Computed values

* W3PbO9 (space group P6/mmm): r²SCAN formation energy -2.16 eV per atom
* Co2Pa3 (space group R-3): r²SCAN formation energy -0.16 eV per atom
* Fe4TlTe5 (space group Pmm2): r²SCAN formation energy 0.02 eV per atom
* YI2O6Cl (space group R-3m): r2SCANh theoretical band gap 4.14 eV
* CoErO3 perovskite: r²SCAN formation energy -2.67 eV per atom
* CuOs2La2Br (space group P-3m1): GGA-PBE density 8.20 g/cm³, energy above competing phases 40 meV/atom, cohesive energy 5.59 eV/atom, states at Fermi level 0.56 per eV per atom
* RuNiAs4 (space group C2/m): r²SCAN volume 16.7 Å³ per atom
* YKFr2Cl6 (space group Fm-3m): r2SCAN0 theoretical least direct gap 7.41 eV, density 3.70 g/cm³, energy above competing phases -27 meV/atom
* Al3CoLu2 (space group P63/mmc): r²SCAN magnetic moment 0.00 μB per atom
* BiSbSi2Se6 (space group R3): optB88-vdW theoretical least direct gap 0.48 eV
* VKCl3 (space group P-1): HSE theoretical least direct gap 4.41 eV
* LuYbO3 (space group R3c): r²SCAN largest atomic moment 0.93 μB, magnetisation 0.17 T
* Zr6BeCl12 (space group R-3): r2SCAN+rVV10 volume 23.2 Å³ per atom
* pyroxene CoSrGe2O6: r2SCAN+U formation energy -2.15 eV per atom
* NaRb2SbBr6 (space group Fm-3m): HSEsol theoretical least direct gap 3.36 eV, density 3.77 g/cm³
* CrClF2 (space group I41/amd), element: Cr: r2SCAN+U+V (U and V by linear response) largest moment of an atom by r2SCAN+U+V 2.45 μB